Task: estimate the PBEsol on rescaled r2SCAN geometries result for S trapped at a vacancy of Ta in TaN [P-6m2] (remark: not checked against measurements; the small cell strains the interstitial, raising its energy).
Answer: log₁₀(N_vac/N_host) for a trapped S fraction of 0.5 at T = 100 °C -61.9, log₁₀(N_vac/N_host) for a trapped S fraction of 0.5 at T = 400 °C -34.8 and log₁₀(N_vac/N_host) for a trapped S fraction of 0.5 at T = 800 °C -22.2

Q: What does DFT-r2SCAN give for S bound to the Si vacancy in VSi2 [P6_222] (remark: not checked against measurements)?
A: The log₁₀(N_vac/N_host) for a trapped S fraction of 0.5 at T = 100 °C is -92.3, the log₁₀(N_vac/N_host) for a trapped S fraction of 0.5 at T = 400 °C is -51.5 and the log₁₀(N_vac/N_host) for a trapped S fraction of 0.5 at T = 800 °C is -32.6.

Q: What does DFT-r2SCAN give for S trapped at a vacancy of O in RuO2 [P42/mnm] (remark: not checked against measurements; run without spin, though r2SCAN would give the crystal moments)?
A: The log₁₀(N_vac/N_host) for a trapped S fraction of 0.5 at T = 100 °C is -60.9, the log₁₀(N_vac/N_host) for a trapped S fraction of 0.5 at T = 400 °C is -33.9 and the log₁₀(N_vac/N_host) for a trapped S fraction of 0.5 at T = 800 °C is -21.4.

Task: estimate the r2SCAN+rVV10 on rescaled r2SCAN geometries result for S bound to the Ni vacancy in Ni3Al [Pm-3m] (remark: not checked against measurements; run without spin, though r2SCAN would give the crystal moments).
Answer: log₁₀(N_vac/N_host) for a trapped S fraction of 0.5 at T = 100 °C -39.8, log₁₀(N_vac/N_host) for a trapped S fraction of 0.5 at T = 400 °C -23.0 and log₁₀(N_vac/N_host) for a trapped S fraction of 0.5 at T = 800 °C -15.2